First-principles data

[HSE06] Li3Ga (space group Fm-3m), -1.2% biaxial strain in the (110) plane: calculated E_gap = 0.00 eV
[r2SCAN] YWO4 (space group Cmmm): calculated E_gap = 0.00 eV
[PBE0] 2H-SnS2 (space group P-3m1), +1.5% shear strain between [11-20] and [1-100]: calculated E_gap = 2.80 eV [experiment: unstrained SnS2 (hexagonal, P-3m1): band gap = 2.3 eV]
[optB86b-vdW] TiAgZnCd (space group P4mm), on the lattice of TiAgZnIn: calculated E_gap = 0.00 eV
[HSE06] Co-Pd-Ni compound CoPdNi4 (space group P3m1): calculated E_gap = 0.00 eV
[HSE06] α-tin (space group Fd-3m), +4.5% [110]/[001] shear strain: calculated E_gap = 0.00 eV [experiment: unstrained Sn (α, Fd-3m): band gap = 0.0 eV (0 K)]
[N12-SX] Sr2TeF2 (space group I4/mmm): calculated E_gap = 2.95 eV
[HSE06] BiCa4TeSBr (space group I-4m2): calculated E_gap = 1.89 eV
[HSE06] MgBaSO (space group P2_1/m), fixed BaMnSO cell: calculated E_gap = 3.61 eV
[r2SCAN+D3(BJ)] LaFClI (space group R3m): calculated E_gap = 3.33 eV
[HSE06] Sr-Ca-La-Ni compound SrCa2LaNi (space group P4/mmm), ε_biax = -2.25% in the (100) plane, all other strains zero: calculated E_gap = 0.00 eV
[HSE06] Sb2ScAlO6 (space group R3m), +0.75% [1-100]/[0001] shear strain: calculated E_gap = 4.39 eV
[HSE06] Nb-Ru compound Nb4Ru (space group Fmmm): calculated E_gap = 0.00 eV
[HISS+SOC] BiSbSeTe2 (space group R-3m) (remark: doubtful: the gap is so narrow that the bands may be crossed or inverted): calculated E_gap = 0.10 eV
[GLLB-SC] ordered Ge0.25Si0.75 (space group R3m), -0.8% equibiaxial strain in (0001): calculated E_gap = 0.83 eV
[SCAN0] Cd2Hg2SeTe3 (space group P3m1): calculated E_gap = 1.02 eV
[HSE06] ordered Ge0.6Si0.4 (space group R-3m): calculated E_gap = 0.92 eV [experiment: Ge0.6Si0.4 (alloy, amorphous): optical gap = 1.41 eV (film, hydrogenated alloy)]
[HSE03] niobium vanadium oxide (Nb3VO10) (space group P1): calculated E_gap = 3.67 eV
[HSE06] Ti3AlC2 (space group P63/mmc): calculated E_gap = 0.00 eV [experiment: band gap = 0 eV (MAX phase, a metal, no gap)]
[HSE12] Ti-Ta-Cr-Mo compound Ti4Ta4CrMo (space group P-1): calculated E_gap = 0.00 eV
[PBEsol] CeCoSi2 (space group Cmcm): calculated E_gap = 0.00 eV
[DD-r2SCANH] ordered Cd0.25Hg0.25Zn0.5S (space group Cm), at a pressure of 2 GPa: calculated E_gap = 2.46 eV
[WC] Sc-Pt-Rh-In compound ScPtRhIn (space group F-43m): calculated E_gap = 0.00 eV
[HSE06] lead aluminum tantalum oxide (Pb2AlTaO6) (space group Fm-3m): calculated E_gap = 3.78 eV